First-principles data

N6 W5 Zr1 (P-31m), +0.5% uniaxial strain parallel to [1-100] by DFT (PBE) -> strain averaged over the two transverse directions -0.144 %
Al1 Cu1 Pt2 (P4/mmm), +1.5% uniaxial strain parallel to [110] by DFT (LDA) (remark: doubtful) -> strain averaged over the two transverse directions -0.481 %
Al1 Ga1 In2 N4 (P3m1), -1.6% uniaxial strain parallel to [11-20] by DFT (PBEsol) -> strain averaged over the two transverse directions 0.429 %
Mn2 Ni1 O3 (P-3m1), -0.8% uniaxial strain parallel to [0001] by DFT (PBEsol) (remark: doubtful) -> strain averaged over the two transverse directions -0.067 %
Al1 Ga3 In3 Sb7 (R3m), -2% uniaxial strain parallel to [0001] by DFT (PBE) -> strain averaged over the two transverse directions 0.453 %
N8 Si3 Zr3 (R-3m), +1% uniaxial strain parallel to [11-20] by DFT (PBEsol) -> strain averaged over the two transverse directions -0.340 %
Mo3 Se6 Te2 W1 (P3m1), -1% uniaxial strain parallel to [1-100] by rev-vdW-DF2 -> strain averaged over the two transverse directions 0.205 %
HgZnTe2 (P-4m2), -4.5% uniaxial strain along [001] by DFT (PBE) -> strain averaged over the two transverse directions 1.759 %
MgCdS2 (R-3m), -2.4% uniaxial strain along [11-20] by DFT (PBE) -> strain averaged over the two transverse directions 0.641 %
Mo1 W7 (P-4m2), +1% uniaxial strain parallel to [110] by DFT (r2SCAN) -> strain averaged over the two transverse directions -0.325 %
Ga2 In2 S1 Se3 (P3m1), -3% uniaxial strain parallel to [11-20] by PBE+D3(BJ) -> strain averaged over the two transverse directions 0.681 %
Mo1 N2 W1 (P3m1), +1.5% uniaxial strain parallel to [0001] by DFT (PBEsol) -> strain averaged over the two transverse directions -0.603 %
As1 Br1 Zn2 (R3m), +2.25% uniaxial strain parallel to [11-20] by DFT (LDA) -> strain averaged over the two transverse directions -0.774 %
Ba1 K2 S2 (P-3m1), +0.5% uniaxial strain parallel to [11-20] by DFT (PBEsol) -> strain averaged over the two transverse directions -0.173 %
Hf1 N2 Zr1 (P-6m2), -1.6% uniaxial strain parallel to [1-100] by DFT (PBEsol) -> strain averaged over the two transverse directions 0.358 %
LiNO3 (lithium nitrate) (R-3c), +0.75% uniaxial strain parallel to [11-20] by DFT (PBEsol) -> strain averaged over the two transverse directions -0.161 %
Hg2 S1 Se1 (P3m1), +0.5% uniaxial strain parallel to [0001] by DFT (PBE) -> strain averaged over the two transverse directions -0.149 %
Cd2 Mg1 Se1 Te2 (P3m1), -1.6% uniaxial strain parallel to [1-100] by DFT (PBEsol) -> strain averaged over the two transverse directions 0.567 %
Cu3 Ga1 Ni3 Ta1 (Pmmm), -1.6% uniaxial strain parallel to [100] by DFT (PBEsol) (remark: doubtful) -> strain averaged over the two transverse directions 0.741 %
ZrMoC2 (R-3m), -3.6% uniaxial strain along [0001] by DFT (PBE) -> strain averaged over the two transverse directions 0.942 %
C1 Ge2 Sn3 (I-4m2), +3% uniaxial strain parallel to [110] by DFT (PBEsol) -> strain averaged over the two transverse directions -0.956 %
β-tridymite silicon dioxide, -3% uniaxial strain parallel to [1-100] by DFT (PBEsol) -> strain averaged over the two transverse directions 0.999 %
MoVS4 (P-6m2), -2% uniaxial strain along [1-100] by rev-vdW-DF2 -> strain averaged over the two transverse directions 0.428 %
anti-NiAs-type niobium mononitride, +1% uniaxial strain parallel to [0001] by DFT (PBE) -> strain averaged over the two transverse directions -0.202 %